First-principles data

We ran MACE-MPA-0 (machine-learned potential) on Lu2VNiO6 [No. 148] (remark: without LO-TO splitting) and found that its highest optical phonon frequency at Γ is 673 1/cm.